Calculated properties

Q: What does PBE give for InN(10-10) surface (thickness t = 9.3 Å)?
A: The electron affinity is 4.78 eV.
In the lab, InN (P63mc) shows an electron affinity of 5.8 eV.

Q: What does PBEsol give for Ni4MgMnSn2 in P4/mmm (remark: doubtful: it includes the strain energy of another functional's geometry)?
A: The energy of mixing from Ni2MnSn and Ni2MgSn in the Fm-3m structure is 0.332 meV/atom.

Q: What does WC give for CuPt-ordered Ga<sub>2</sub>PAs in R3m, No. 160?
A: The volume is 21.8 Å³/atom.

Task: estimate the LDA result for Ta<sub>2</sub>VC<sub>3</sub> in Immm, No. 71.
Answer: lattice constant a 3.060 Å, lattice constant b 4.335 Å, lattice constant c 9.155 Å, density 12.27 g/cm³, mean distance to the nearest neighbour 2.140 Å and shortest distance between two atoms 2.127 Å

Task: estimate the PBE result for a neutral Mn-on-Co antisite in MnCoNi<sub>6</sub> in P4/mmm, No. 123 (32 atoms per supercell).
Answer: density of states within about 0.4 eV of the Fermi level 1.123 states/eV per atom, spin polarisation near the Fermi level -39.90 %, net spin moment of the cell 37.77 μB and largest spin moment on one atom 3.297 μB

Q: What does SevenNet-0 (machine-learned potential) give for Al<sub>2</sub>InGaO<sub>6</sub> in R3, No. 146?
A: The formation energy is -2.34 eV/atom.

Q: What does r2SCAN+rVV10 give for a sheet of GeSb2Te4 in R3m (2 layers) (remark: doubtful)?
A: The electron affinity is 4.18 eV.

Q: What does rVV10 give for NiGaS<sub>2</sub>Br<sub>2</sub> in Pmm2, No. 25 (remark: doubtful)?
A: The density of states within about 0.2 eV of the Fermi level is 0.446 states/eV per atom and the largest spin moment on one atom is 0.134 μB.

Q: What does optB88-vdW give for NbW<sub>2</sub>Si<sub>6</sub> in C2/m, No. 12 (remark: doubtful: it includes the strain energy of another functional's geometry)?
A: The formation energy is -0.19 eV/atom.

Q: What does PBE+D3(BJ) give for a sheet of 3R-NbS2 in R3m (2 layers)?
A: The work function is 6.08 eV.

Q: What does PBE+D3(BJ) give for Bi2Sb2S3Te3 in Cm?
A: The volume is 28.2 Å³/atom.

Task: estimate the PBEsol result for CsTlTiF<sub>6</sub> in P3m1, No. 156 (remark: doubtful).
Answer: hole mass (harmonic mean over directions) 2.666 m_e